Calculated properties

compound & system & functional & remark & log10[uptake rate on W(110) / uptake rate on Si$_{3}$N$_{4}$] at 250 °C & log10[uptake rate on W(110) / uptake rate on Si$_{3}$N$_{4}$] at 400 °C & log10[uptake rate on W(110) / uptake rate on Si$_{3}$N$_{4}$] at 550 °C \\
\hline
bare W(110) vs. amorphous Si$_{3}$N$_{4}$ (4.3 nm⁻² NH$_{2}$, 4.3 nm⁻² NH) & initial uptake of MoCl5 after the inhibitor N,N-dimethylaniline (100 Pa; a layer with a one-molecule gap in each cell wherever it stays), precursor supplied at 10 Pa & transition-state theory on optB88-vdW//r2SCAN+rVV10 (no better than guessing on published processes) & r2SCAN+rVV10 missed its lab check on sticking probabilities; first steps on ideal surfaces, not a film's selectivity; one patch of a glass that a learned potential made; the slab has a lower form; this approach missed its lab check on selectivity; uptake on Si3N4 may be too high; uptake on W(110) may be too high & 0.0 & 0.0 & 0.4 \\